Computed values

According to HSE06 on r2SCAN geometries, an O atom (bonded to 3 Ga; 3.44 Å from the defect) at an O vacancy (charge +2; the missing O was bonded to 2 In and 2 Ga; nearest metals Ga at 1.7 Å, Ga at 2.2 Å, In at 2.5 Å, In at 2.9 Å and Ga at 3.1 Å) in amorphous In-Ga-O with In:Ga = 1:5 (remark: such values missed their lab check; a learned potential made the glass; includes a lasting rearrangement of the glass) has a C_Q (e²qQ/h) of ¹⁷O of 6.16 MHz.

At the LAK on r2SCAN geometries level, an O atom (bonded to 2 Ga and 2 Zn; 3.07 Å from the defect) at interstitial H (charge -1; as H on metal; nearest metals Ga at 1.6 Å, Zn at 2.5 Å, Zn at 3.0 Å, Zn at 3.1 Å and Zn at 3.2 Å) in amorphous Ga-Zn-O with Ga:Zn = 2:1 (remark: such values missed their lab check; a learned potential made the glass; usually not the lowest form at this charge) shows a C_Q (e²qQ/h) of ¹⁷O of 3.83 MHz.

According to DFT (r2SCAN), an O atom (neighbours Ga at 1.81 Å (which has 4 O), Zn at 1.99 Å (4 O), In at 2.26 Å (5 O); 2.53 Å from the defect) at an O vacancy holding two H (charge 0; as two H on metals; the missing O was bonded to 1 In, 1 Ga and 1 Zn; nearest metals Zn at 2.1 Å, Ga at 2.2 Å, In at 2.6 Å, Ga at 2.8 Å and Zn at 3.1 Å) in a-InGaZnO (In:Ga:Zn = 1:4:1) (remark: such values missed their lab check; a learned potential made the glass) has a C_Q (e²qQ/h) of ¹⁷O of 3.86 MHz and a quadrupolar asymmetry of 0.53.

At the DFT (r2SCAN) level, an O atom (bonded to 1 Ga and 3 Zn; 3.61 Å from the defect) at an O vacancy (charge 0; the missing O was bonded to 1 Ga and 2 Zn; nearest metals Zn at 1.4 Å, Ga at 1.7 Å, Zn at 1.9 Å, Ga at 3.1 Å and Ga at 3.4 Å) in amorphous Ga-Zn-O with Ga:Zn = 1:1 (remark: such values missed their lab check; a learned potential made the glass) shows a C_Q (e²qQ/h) of ¹⁷O of -3.30 MHz and a quadrupolar asymmetry of 0.49.

At the HSE06 on r2SCAN geometries level, an O atom (bonded to 3 In and 1 Ga; 3.52 Å from the defect) at an O vacancy (charge +2; the missing O was bonded to 3 In; nearest metals In at 2.4 Å, In at 2.6 Å, In at 2.8 Å, In at 2.8 Å and Ga at 2.9 Å) in amorphous In-Ga-O with In:Ga = 3:1 (remark: such values missed their lab check; a learned potential made the glass) shows a C_Q (e²qQ/h) of ¹⁷O of 2.37 MHz.

According to LAK on r2SCAN geometries, an O atom (neighbours Ga at 1.86 Å (which has 5 O), Zn at 2.05 Å (4 O), In at 2.14 Å (5 O), In at 2.30 Å (6 O); 2.92 Å from the defect) at an O vacancy holding two H (charge 0; as two H on metals; the missing O was bonded to 2 In and 2 Ga; nearest metals Ga at 1.6 Å, Ga at 1.9 Å, In at 2.9 Å, In at 3.4 Å and In at 3.5 Å) in a-InGaZnO (In:Ga:Zn = 3:2:1) (remark: such values missed their lab check; a learned potential made the glass; includes a lasting rearrangement of the glass; the sign means little, as η is near 1) has a C_Q (e²qQ/h) of ¹⁷O of -1.69 MHz and a quadrupolar asymmetry of 0.86.

At the LAK on r2SCAN geometries level, an O atom (bonded to 1 In, 1 Ga and 1 Zn; 2.62 Å from the defect) at an O vacancy holding one H (charge -1; as H on metal; the missing O was bonded to 1 In, 2 Ga and 1 Zn; nearest metals Ga at 1.5 Å, Zn at 1.7 Å, In at 2.4 Å, Ga at 2.5 Å and Ga at 2.9 Å) in amorphous InGaZnO4 (remark: such values missed their lab check; a learned potential made the glass; it may ionize in a larger cell; metals trap two of the electrons, and in HSE06 such forms are almost never as stable as charge +1) shows a C_Q (e²qQ/h) of ¹⁷O of 5.04 MHz.

According to DFT (r2SCAN), an O atom (bonded to 3 In and 1 Zn; 3.65 Å from the defect) at an O vacancy holding two H (charge +2; as one H on metal and a hydroxyl; the missing O was bonded to 1 In and 2 Zn; nearest metals Zn at 1.7 Å, In at 2.1 Å, Zn at 2.5 Å, In at 3.4 Å and In at 3.5 Å) in amorphous In-Zn-O with In:Zn = 2:1 (remark: such values missed their lab check; a learned potential made the glass) has a C_Q (e²qQ/h) of ¹⁷O of 1.04 MHz and a quadrupolar asymmetry of 0.72.